Simulation summary

1. Ge3Si (R3m), +3.6% shear strain between [0001] and [11-20]: GFN1-xTB (tight binding) lowest optical phonon at the zone centre (negative if imaginary) 56.61 cm⁻¹
2. wurtzite GaAs (P63mc): Tersoff (force field) lowest optical phonon at the zone centre (negative if imaginary) 95.74 cm⁻¹
3. ordered Sc₀.₂₅In₀.₃₇₅Al₀.₃₇₅N (Cmm2): LDA lowest optical phonon at the zone centre (negative if imaginary) 96.39 cm⁻¹
4. TiTaN₂ (P4/mmm), +2.4% biaxial (001) strain at constant perpendicular cell length: CHGNet 0.3.0 (machine-learned potential) lowest optical phonon at the zone centre (negative if imaginary) -98.19 cm⁻¹